Computed values

[DFT-LDA] BaMg2Bi2 in P-3m1 (remark: doubtful: it includes the strain energy of another functional's geometry): formation energy per atom = -0.68 eV per atom